According to PBEsol on r2SCAN+rVV10 geometries, a coherent, periodic (110) multilayer of perovskite-phase SrTiO3 and SrHfO3 (P21 structure at zero stress, 1 + 3 cation planes per period, a ≤ b (pseudocubic)) (remark: not checked against measurements) has an average BEC of Hf along a of 5.97 e, a mean hafnium dynamical effective charge along the b axis of 5.99 e, a mean Hf Born charge Z* parallel to the c axis of 5.73 e, an average BEC of O along a of -2.82 e, a mean oxygen dynamical effective charge along the b axis of -2.82 e and a mean O Born charge Z* parallel to the c axis of -2.71 e.
According to HSE06, S on P's site next to a vacancy of P in zinc-blende InP (F-43m) (charge +1, spin 1/2, about C1 symmetry, nucleus: P with 4 In at 2.55 to 2.57 Å, 2.57 Å from the atom with the most spin) (remark: this charge is never the stable one) has a Voronoi spin population of the atom of 0.059 electrons, a s-orbital spin population in the atom's PAW sphere of 0.006 electrons, a p-projected spin magnetization within the atom's PAW sphere of 0.027 electrons and a d-orbital spin population in the atom's PAW sphere of 0.001 electrons.
According to RPBE//rev-vdW-DF2, CH3OH(a) → CH2OH(a) + H(a) on Ir(111) precovered with 1.9 hexafluoroacetylacetonato ligands/nm² (1.61 nm² cell, hfac: hexafluoroacetylacetonate) (remark: the clean surface's cell may differ in width) has a transition-state energy relative to that on the clean surface, both referenced to the gas phase of 0.53 eV.
According to r2SCAN-D4/SMD//B3LYP-D4, the aqueous cleavage of the Ti-N bond of Ti(NH2)3-NHTi(NH2)3 (a cluster model of a nitrogen-rich nitride of Ti) by acid hydrolysis with H3O⁺ (hydrolytic pathway, 1 M etchant, 3 added explicit waters) (remark: this method missed its lab check; the change with temperature is unreliable; the metal has fewer neighbors than in many solids, so may react far more easily than its film; the metal may hold too few waters; ωB97M-V's barriers on metals are below measured ones; forms with a further bridge, which can be much lower, were left out) has a log10(k_Eyring/s⁻¹) per bond at 80 °C with 1 mol/L etchant of 7.2 and a log10(k_Eyring/s⁻¹) per bond at 160 °C with 1 mol/L etchant of 8.2.
At the r2SCAN+rVV10 level, the band of the symmetric Hf-N stretch of N bonded to two C and Hf (mixed with the rock of CH3 bonded to N; symmetric N-C stretch of CH3 bonded to N; one mode per cell) at the reacting site after the step O-H* + Hf(NMe2)4 → O-Hf(NMe2)3* + HNMe2 on Si0.5Ge0.5(100), with OH on each dimer's Si and H on its Ge, on alternate sides of the row (1.2 nm² cell) (remark: one random arrangement of the alloy; the product may have lower forms) shows an average length of the stretching bonds of 2.017 Å, a longitudinal interatomic force constant (Cartesian IFC) of the bond of 19.5 eV/Å² and a contribution of the assigned motion to the band of 50 %.
According to r²SCAN, a Ga atom (bonded to 5 O; to 4 O without the defect; 3.82 Å from the defect) at interstitial H (charge +1; as a hydroxyl; nearest metals Ga at 2.5 Å, Ga at 2.6 Å, Ga at 2.8 Å, Ga at 2.9 Å and In at 3.1 Å) in a-InGaO (In:Ga = 1:2) (remark: not checked against measurements; a learned potential made the glass; includes a lasting rearrangement of the glass; without the cell's charged background, about 0.2 eV higher per unit of positive charge; with the core hole its sign may differ) has an initial-state Ga 1s core-level shift (CLS) from the mean Ga binding energy in the defect-free film of 0.19 eV and an initial-state chemical shift of the Ga 1s XPS binding energy from the same atom's defect-free value of -0.01 eV.
At the HSE06 level, interstitial O near the a-HfO2/a-In2O3 interface (defect bonded to 1 Hf and 2 In at q = +2 and to 2 Hf and 2 In at q = -2, located in amorphous In2O3 1.0 Å from interface 1) (remark: one site in one model; the defect moves or rebonds away from this site) shows a total spin magnetic moment (q = 0) of 0.00 μB, an O–Hf bond length, the shortest bond of the O atom, in charge state 0 of 2.004 Å and an intrinsic atomic orbital charge, O atom, q = 0 of -0.80 e.
According to r2SCAN+rVV10, the reaction Ge2H6(g) → Ge2H5* + H* (dissociative adsorption) at facing atoms of two dimer rows (bare Si and bare Si) on clean Si(001)-2×1 (2.36 nm² cell) (remark: a state with two lone dangling bonds may have a lower, spin-polarized form) has a zero-point correction to the overall reaction energy from separated reactants to product of 0.03 eV.
At the HSE06 level, the Sn–N complex (Sn(Zn)–N(O)) in zincite (ZnO) (ground-state structure at each charge state q) (remark: not checked against measurements) shows a lowest principal elastic dipole moment at charge +1 and EF = Ev (positive sign: defect expands the lattice) of 7.2 eV, a second-largest principal value of the elastic dipole tensor Pij at q = +1 with the Fermi level at the valence band edge (positive sign for expansion) of 8.8 eV and a maximum eigenvalue of the elastic dipole tensor Pij for q = +1 and EF = E_VBM (positive = expansive) of 9.1 eV.
According to ωB97M-V//ωB97X-D3(BJ) (ωB97X-V for some structures), the gas-phase oxidative addition Ru(PhEt) + HF → RuH(PhEt)F (PhEt: ethylbenzene) (remark: this method missed its lab check on activation energies) has a ΔH‡(298 K) relative to separated reactants on the triplet surface of 31.6 kJ/mol.
At the HSE06 level, polar orthorhombic (space group No. 29) ZrO2 with Mg on 3.12% of cation sites, compensating V_O on 1.56% and uncompensated V_O on 1.56% of O sites (zero stress, single Zr31MgO62 SQS, single domain, axis 1 ∥ long axis, axis 3 ∥ P (fluorite reference)) (remark: not checked against measurements) shows a stiffness matrix element C11 of 331 GPa, a stiffness matrix element C22 of 382 GPa, a stiffness matrix element C33 of 383 GPa, a stiffness matrix element C23 of 126 GPa, a stiffness matrix element C13 of 97 GPa and a stiffness matrix element C12 of 127 GPa.
At the PBEsol ΔSCF on HSE06 geometries level, a Si atom (bonded to 1 O at 1.64 Å and 3 Si at 2.35 to 2.38 Å; bonded to the added O; 1.1 Å into the Si from the interface) at an N dangling bond (backed by two Si) with O in place of the N (charge 0; 0.1 Å into the amorphous SiO2 from the interface) in a stack of nitrided SiO2 on Si(110) (remark: atoms' shifts narrowly missed their lab check; one small model of the interface; the frozen core made Si's shifts 12% too large in test molecules) shows a ΔEB(Si 2p) relative to the same atom in the defect-free system of 0.42 eV, a ΔEB^initial(Si 2p) vs. the same atom without the defect of 0.40 eV and a final-state (screening) contribution to the Si 2p binding energy shift relative to the same atom in the defect-free structure of 0.02 eV.